PBEsol on r2SCAN geometries gives rhodium diffusing by the vacancy mechanism in WC (No. 187) (on W's site, paired with a vacancy of W) (remark: the same calculation in r2SCAN missed its lab check) an extrinsic diffusion activation energy (fixed vacancy concentration) of 3.44 eV. r²SCAN predicts that calcium diffusing by the vacancy mechanism in Mo₃Si (No. 223) (on Mo's site, paired with a vacancy of Mo) (remark: this method missed its lab check) has an extrinsic diffusion activation energy (fixed vacancy concentration) of 2.65 eV. PBEsol on r2SCAN geometries predicts that Ga migration by the vacancy mechanism in OsAl (Pm-3m) (on Al's site, paired with a vacancy of Al) (remark: the same calculation in r2SCAN missed its lab check; an upper bound) has an extrinsic diffusion activation energy (fixed vacancy concentration) of 3.68 eV. optB86b-vdW on r2SCAN geometries predicts that titanium diffusing by the vacancy mechanism in RhSi (No. 62) (on Rh's site, paired with a vacancy of Rh, axes b < a < c) (remark: the same calculation in r2SCAN missed its lab check; an upper bound) has an extrinsic diffusion activation energy (fixed vacancy concentration) of 2.66 eV.